MS-PBEl gives CrFePd2Pt4 [P4/mmm, tetragonal] (remark: doubtful: it includes the strain energy of another functional's geometry) an energy of mixing from CrFePt6 and CrFePd6 in the P4/mmm structure of -14.73 meV/atom.